When thermal ALD of Mo on Mo(111) from MoO2(acac)2, then O2, then H2 (doses: 10 Pa for 2 s then 100 Pa for 10 s then 100 Pa for 10 s, with 5 s purges, acac: acetylacetonate) is calculated with a mean-field microkinetic model on rev-vdW-DF2 (worse than guessing on published processes) (remark: this model missed its lab check; the precursor already loosens a ligand as it lands; the model has no sink for the precursor's carbon, so any that stays limits growth; a real surface may go on oxidising; saturation is unsure, as dense layers rebuild the surface; by-products leave only because the model's crowding weakens their binding; self-limited growth), the net Mo growth per cycle (400 °C) is 1.8 atoms/nm².
We ran a mean-field microkinetic model on r2SCAN+rVV10//rev-vdW-DF2 (worse than guessing on published processes) on thermal ALD MoSi2 from MoF5 + SiH4 + H2 (in that order) on Mo/Si-terminated tetragonal MoSi2(110) (doses: 10 Pa for 2 s then 100 Pa for 10 s then 100 Pa for 10 s, with 5 s purges) (remark: this model missed its lab check; growth from the precursor alone may be false; some by-products' volatility is assumed; self-limited growth; the amount may depend on the film's assumed reach; the outcome rests on a by-product's vapour pressure, which is very unsure) and found that its net Mo growth per cycle (300 °C) is 5.0 atoms/nm² and its net Si growth per cycle (300 °C) is 10 atoms/nm².
We ran a mean-field microkinetic model on r2SCAN+rVV10//rev-vdW-DF2 (worse than guessing on published processes) on thermal ALD of Mo5Si3 on Si-terminated Mo5Si3(110) from MoH2Cp2, then SiH4, then H2 (doses: 10 Pa for 2 s then 100 Pa for 10 s then 100 Pa for 10 s, with 5 s purges) (remark: this model missed its lab check; the model has no sink for the precursor's carbon, so any that stays limits growth; no growth of Mo5Si3; that may be false, as this functional puts deposition too far uphill) and found that its net Mo growth per cycle (100 °C) is 0.00 atoms/nm², its net Si growth per cycle (100 °C) is 0.00 atoms/nm², its net Mo growth per cycle (200 °C) is 0.00 atoms/nm² and its net Si growth per cycle (200 °C) is 0.00 atoms/nm².